Computed values

Crystal, Case, Theory, Remark, Most stable charge state over the full EF range of the a-InGaZn4O7 bandgap [e]
interstitial H atom in the vicinity of the a-HfO2/a-InGaZn4O7 interface, "distance to interface 1 = 2.7 Å, in a-HfO2, CN(O) = 1 at q = +1, CN(Ga) = 1 and CN(Zn) = 1 at q = -1", TASK, one site in one model; shallow levels aren't counted, 1
interstitial H atom in the vicinity of the a-Al2O3/a-InGaZn4O7 interface, "distance to interface 1 = 1.1 Å, in a-Al2O3, CN(O) = 1 at q = +1, CN(Ga) = 1 and CN(Zn) = 1 at q = -1", TASK, one site in one model; shallow levels aren't counted, 1